DFT results

formula; space group; system; theory; calculated band gap [eV]
Mg4SrO5; C2/m, monoclinic; under biaxial strain of +4.5% in the (001) plane; hybrid DFT (HSE06); 5.0
Cu2Cr3SbSe8; R-3m; spins up-up-down; AM05; 0.0
ZrNbSn2S8; Pm; -; HSE06+D3(BJ); 0.0
Zn5NiTi2; I4/mmm, tetragonal; +1% biaxial strain parallel to (110), zero out-of-plane strain; hybrid DFT (HSE06); 0.0